Compound; Space group; Method; Remark; ΔE_mix vs. R-3c LaGaO3 and R-3c LaInO3 [meV per atom]
La2InGaO6; R-3; HSE06; doubtful: it includes the strain energy of another functional's geometry; 11.79